Simulation summary

At the B3LYP-D4/C-PCM with 12 explicit outer waters level, aqueous [Cu(C2H3N3)(H2O)2]⁺ (T-shaped, singlet, ligand bound by 1 ring N, protonated at ring N; ligand, in any protonation state: 1,2,4-triazole) (remark: a structure keeps a stray imaginary mode) shows a mean bond length from Cu to the ligand's ring N of 1.904 Å, a mean bond length from Cu to water of 2.152 Å, a number of hydrogen bonds donated to the outer waters of 5 and a number of hydrogen bonds accepted from the outer waters of 2.
According to B3LYP-D4/C-PCM with 12 explicit outer waters, Cu(C3H4N2)(OH)(H2O)3⁺ (aq) (square pyramidal, doublet, ligand bound by 1 ring N, protonated at ring N; ligand, in any protonation state: imidazole) has a mean bond length from Cu to the ligand's ring N of 1.994 Å, a mean bond length from Cu to hydroxide of 1.957 Å, a mean bond length from Cu to water of 2.148 Å, a number of hydrogen bonds donated to the outer waters of 7 and a number of hydrogen bonds accepted from the outer waters of 3.
According to B3LYP-D4/C-PCM with 12 explicit outer waters, aqueous [Cu(C3H3N2)2]⁻ (linear, singlet, ligand bound by 2 ring N; ligand, in any protonation state: imidazole) has a mean bond length from Cu to the ligand's ring N of 1.881 Å, a number of hydrogen bonds donated to the outer waters of 0.00 and a number of hydrogen bonds accepted from the outer waters of 3.
According to B3LYP-D4/C-PCM with 12 explicit outer waters, aqueous [Cu(C3H4N2)2(H2O)4]²⁺ (octahedral, doublet, ligand bound by 2 ring N, protonated at ring N ×2; ligand, in any protonation state: pyrazole) has a mean bond length from Cu to the ligand's ring N of 2.011 Å, a mean bond length from Cu to water of 2.244 Å, a number of hydrogen bonds donated to the outer waters of 8 and a number of hydrogen bonds accepted from the outer waters of 1.